Calculated properties

An O atom (bonded to H and O; donating an H bond to O) of intact adsorbed H2O2 on dried amorphous SiO2, with strained, exposed Si and 1.4 free OH per nm² (coverage 0.69 per nm²) was studied in r2SCAN ΔSCF on r2SCAN+rVV10 geometries (remark: its lab check passed, but had no case like this; one small patch, and a learned potential made the glass; the surface is metastable, as it has a lower form; less sure, as electrons probably drifted into a level that the hole pulls down), where its O 1s core-level binding energy (CLBE, from the surface's pre-adsorption vacuum level, aligned to one measured peak) equals 540.12 eV, its ΔEB(O 1s) relative to the substrate line equals 1.95 eV and its final-state relaxation term in BE(O 1s) − BE(substrate O 1s) equals 0.01 eV.